Simulation summary

Within r2SCAN+rVV10, the polar Pca2₁ phase of Hf₀.₅Zr₀.₅O₂ with 3.12 cat.% Ca and compensating vacancies on 1.56% of O sites ((001) growth plane, 0% biaxial strain, disorder represented by a single quasi-random Zr₁₆Hf₁₅CaO₆₃ supercell) is found to have a mean Born dynamical charge of Ca of 2.54 e, a mean Born dynamical charge of Hf of 5.22 e, a mean Born dynamical charge of Zr of 5.30 e and a mean Born dynamical charge of O of -2.63 e. the tetragonal (P42/nmc) phase of ZrO₂ doped with Ca on 6.25% of cation sites, with 3.12% of the O sites vacant for charge compensation (in-plane cell vectors of the polar phase's (111) plane scaled by -2% biaxial strain, own orientation of lowest energy, one special quasi-random Zr₃₀Ca₂O₆₂ cell) was studied in r2SCAN+rVV10 (remark: the tetragonal cell is distorted, and is tetragonal only on average), where its mean Born dynamical charge of Ca equals 2.51 e, its mean Born dynamical charge of Zr equals 5.38 e and its mean Born dynamical charge of O equals -2.69 e.